First-principles data

| Crystal | Symmetry | Theory | Result |
|---|---|---|---|
| Bi1 Mg6 N2 Sb1 | No. 225 | HSE06 | theoretical min. direct gap 1.55 eV |
| Sc2SnTe4 | Pnma | HSE06 | theoretical min. direct gap 1.33 eV; theoretical band gap with SOC 0.93 eV; theoretical density 5.61 g cm⁻³; decomposition energy ΔEd (compound minus competing phases) 35 meV per atom |
| B6 Mg4 O12 Te1 | No. 217 | HSE06 | theoretical min. direct gap 6.42 eV |
| Be3 Mg1 Te4 | No. 31 | HSEsol | theoretical min. direct gap 2.93 eV; theoretical density 4.78 g cm⁻³; decomposition energy ΔEd (compound minus competing phases) 42 meV per atom |